DFT results

LDA gives a sheet of ordered MnSe0.75Te0.25 [Amm2, No. 38] (1 layer) (remark: doubtful) an E_vac − EF of 4.28 eV.